[r2SCAN] interstitial Sc in amorphous InGaZnO4, q = +3, mean over supercells (remark: a learned potential made the glass): Bader charge of Sc (at the transition state of migration) = 2.09 e, net spin moment (at the transition state of migration) = 0 μB, distance from Sc to its nearest atom (at the transition state of migration) = 1.97 Å, strain energy of the glass (at the transition state of migration) = 8.52 eV